Within DFT-PBEsol, CsHO [Cmc2$_{1}$] (+3% biaxial strain parallel to (001)) is found to have a static dielectric constant ε$_{0}$ of 14.2.
Mg$_{4}$KP$_{3}$ [R$\bar{3}$m] was studied in DFT-PBEsol, where its static dielectric constant ε$_{0}$ equals 12.8.
Within DFT-r2SCAN, CsI$_{2}$ [C2/m] is found to have a static dielectric constant ε$_{0}$ of 11.2.
Within r2SCAN+D3(BJ)-ATM, BeInAlTeSe3 [P1] is found to have a static dielectric constant ε$_{0}$ of 9.5.
InKMg$_{2}$S$_{4}$ [I$\bar{4}$2m] was studied in DFT-PBEsol, where its static dielectric constant ε$_{0}$ equals 8.2.
SrHOI [P6$_{3}$mc] (-1% biaxial strain parallel to (0001)) was studied in DFT-r2SCAN, where its static dielectric constant ε$_{0}$ equals 6.8.
PbZrBa$_{2}$O$_{6}$ [Fm$\bar{3}$m] (-1% [111] uniaxial strain) was studied in DFT-PBEsol, where its static dielectric constant ε$_{0}$ equals 49.1.
HgP2 [Pna21] (+1.5% uniaxial strain along [001], other dimensions held) was studied in DFT-r2SCAN, where its static dielectric constant ε$_{0}$ equals 15.9.